Calculated properties

- orthorhombic HfO2 (hafnium dioxide) [Pca21], Ti_Hf-H_i associate, lowest-energy configuration for each charge state: hybrid DFT (HSE06) (remark: the supercell may bias an open shell's anisotropy; not checked against measurements) thermodynamic transition level ε(+1/0) relative to the valence band maximum at a hydrostatic volumetric strain of -1.5% 3.438 eV, thermodynamic transition level ε(+1/0) relative to the valence band maximum at a hydrostatic volumetric strain of +1.5% 3.320 eV, ε(+1/0) − E_VBM at -2% biaxial (001) strain 3.484 eV, ε(+1/0) − E_VBM at +2% biaxial (001) strain 3.289 eV, CTL (+1/0) referenced to the valence band edge at -1% strain, uniaxial loading along [100] 3.366 eV, CTL (+1/0) referenced to the valence band edge at +1% strain, uniaxial loading along [100] 3.385 eV
- GaN (gallium(III) nitride), Sn_Ga-N_i associate, lowest-energy configuration for each charge state: hybrid DFT (HSE06) (remark: the pair may not be bound; not checked against measurements) thermodynamic transition level ε(+1/0) relative to the valence band maximum at a hydrostatic volumetric strain of -1.5% 1.793 eV, thermodynamic transition level ε(+1/0) relative to the valence band maximum at a hydrostatic volumetric strain of +1.5% 1.893 eV, ε(+1/0) − E_VBM at -2% biaxial (001) strain 1.769 eV, ε(+1/0) − E_VBM at +2% biaxial (001) strain 1.808 eV, defect level E(+1/0) − E_v in the most stable orientation, uniaxially stressed along [100] to -1% strain 1.859 eV, defect level E(+1/0) − E_v in the most stable orientation, uniaxially stressed along [100] to +1% strain 1.879 eV